Formula	Case	Method	Remark	Reactive adsorption energy from the gas (negative if exothermic) [eV]
H$_2$S adsorbed at the bare (001) face of monoclinic HfO$_2$	coverage 0.95 per nm², reacted: split into SH (on Hf) and H (on O), 1 S-H bond opened	HSE06-D3//r2SCAN+rVV10	not checked against measurements; the surface is metastable, as it has a lower form; other products may be lower	-2.57